First-principles data

compound  space group  system  functional  remark  result
amorphous SiO2 with 4.1 OH per nm²  -  reaction BuCCH → C6H10(HO)* (in which the surface's Si-O bond parts, with what it took from the surface in brackets; BuCCH = 1-hexyne), 1.45 nm² cell  rev-vdW-DF2//r²SCAN+rVV10  not checked against measurements; one patch of a glass that a learned potential made; the slab has a lower form  reaction energy from the separated reactants to the adsorbed products -0.70 eV
SiGe  F-43m  recoiling Ge atom, bonded to 4 Si, 144-atom cell at 0 K, kicked about 3° off [100], 52° from pointing at a bonded neighbour, on a line that passes 1.8 Å from the Si atom 4.2 Å ahead  r²SCAN molecular dynamics  -  maximum excursion d_max of the primary knock-on atom (PKA) following a recoil of 6.91 eV 1.65 Å; maximum excursion d_max of the primary knock-on atom (PKA) following a recoil of 8.29 eV 2.08 Å; maximum excursion d_max of the primary knock-on atom (PKA) following a recoil of 9.95 eV 2.78 Å; maximum excursion d_max of the primary knock-on atom (PKA) following a recoil of 11.9 eV 3.29 Å; maximum excursion d_max of the primary knock-on atom (PKA) following a recoil of 14.3 eV 3.65 Å; maximum excursion d_max of the primary knock-on atom (PKA) following a recoil of 15.7 eV 3.94 Å